compound; symmetry; case; method; remark; result
GdOs2Si2; #139; substitutional Co on the Os site (CoOs), 1 in 10; r2SCAN meta-GGA; -; ΔE_sub 0.04 eV
CoNi2InSb; #187; neutral Sb vacancy defect (VSb), 30-atom cell; r2SCAN meta-GGA; doubtful: the cells may be in different spin or electronic states, so their differences needn't come from the stated change; density of states N(E) averaged over approximately E_F ± 0.4 eV 0.762 states/eV per atom
RbAlS2; Ama2; -; HSE06 hybrid DFT; -; "theoretical largest spacing between adjacent energy levels near the Fermi level 4.180 eV; theoretical energy gap between occupied and unoccupied states 4.180 eV"
Ti5Al2C3; R-3m; Sn substituting for Ti (site 3 of 3), 1 in 20; r2SCAN meta-GGA; -; density of states N(E) averaged over approximately E_F ± 0.4 eV 0.330 states/eV per atom
BaMgAl2Si; Imm2; -; r2SCAN meta-GGA; -; "a 4.594 angstrom; b-axis length 4.632 angstrom; c 11.13 angstrom; volumetric mass density 3.416 g/cm³; mean NN distance 2.818 angstrom; minimum interatomic distance 2.559 angstrom"
BaRhPt2Ga4; R-3m; Cu substituting for Rh, 1 in 4; r2SCAN meta-GGA; -; ΔE_sub 1.03 eV
Cs2CaCd2O4; #12; substitutional As on the O site (AsO) (6-fold site), 1 in 12; SevenNet-l3i5 (machine-learned potential); -; ΔE_sub 3.58 eV
TiNbCo2Al2; #6; -; DFT (PBEsol); -; density of states N(E) averaged over approximately E_F ± 0.4 eV 0.690 states/eV per atom